Calculated properties

| Compound | Space group | Theory | N(EF) with SOC [per eV per atom] |
|---|---|---|---|
| V3O2Te4 | C2/m | r2SCAN+rVV10 | 0.49 |
| orthorhombic La₂Si₂I | #74 | r2SCAN+rVV10 | 0.27 |
| monoclinic OsI₂Cl₈ | #12 | r2SCAN+rVV10 | 0.06 |
| AuSn3 | I4/mmm | r2SCAN | 0.35 |